Computed values

crystal & symmetry & case & functional & remark & result \\
\hline
2H-WSe2 & P63/mmc & Ti on W's site, 2H polytype, at the measured lattice, charge -2, atom: Se with 1 Ti at 2.52 Å and 2 W at 2.53 Å, 2.5 Å from the defect & r2SCAN ΔSCF & such values missed their lab check, which had only other elements & Se 3d core-level binding energy shift from the defect-free crystal -1.24 eV; initial-state Se 3d binding-energy shift with respect to the pristine crystal -1.23 eV; final-state contribution to the Se 3d core-level shift relative to the perfect crystal -0.01 eV \\
silicon-I & - & substitutional Zn next to substitutional Se (Zn_Si–Se_Si), charge 0, atom: Se with 3 Si at 2.45 Å and 1 Zn at 2.63 Å, part of the defect & PBEsol ΔSCF on r2SCAN geometries & such values missed their lab check, which had only other elements; one k-point can split like atoms by about 0.3 eV; less sure, as charge may have moved towards the hole & Se 3d BE shift referenced to the selenium-on-silicon defect with charge 0 0.36 eV \\